Calculated properties

Compound & Symmetry & System & Functional & Remark & Result \\
\hline
Zn2SbTe & P-6m2 & - & MACE-MPA-0 (machine-learned potential) & - & second-order elastic constant C44 5.66 GPa; ν_VRH 0.441; longitudinal sound velocity vl (polycrystalline) 2.833 km s⁻¹; isotropic aggregate VS 0.918 km s⁻¹; Debye temperature ΘD from the average sound velocity 108.2 K \\
VWCN & Pmn21 & on the lattice of NbWCN & OFR2 & - & DOS near EF (about ±0.2 eV) 0.137 states/eV per atom \\
Y2ScAu3O6 & C2/m & - & WC & doubtful: it includes the strain energy of another functional's geometry & formation energy per atom -2.25 eV per atom \\
HfPt & Cmcm & on the lattice of TiPt & DFT-HSE06 & - & DOS near EF (about ±0.2 eV) 0.389 states/eV per atom; average electron speed at the Fermi level 4.423 10⁵ m/s \\
Cd3HgZn2Te6 & P3m1 & - & DFT-PBEsol & - & electron effective mass 0.04 m0 \\
Li2H4O2BrI & Pmm2 & - & G0W0+BSE & - & RI at 589 nm (incl. excitons) 1.813 \\
scheelite-type YAsO4 & I41/a & - & DFT (LDA) & - & second-order elastic constant C13 109.9 GPa; second-order elastic constant C33 252.0 GPa; second-order elastic constant C44 76.78 GPa; ν_VRH 0.297; longitudinal sound velocity vl (polycrystalline) 7.054 km s⁻¹; isotropic aggregate VS 3.792 km s⁻¹ \\
Pb6MgSe7 & I4/mmm & on the lattice of Pb6CdSe7 & DFT-PBEsol & - & minimum optical phonon frequency ω_min at the Γ point (imaginary modes negative) -84.65 cm-1 \\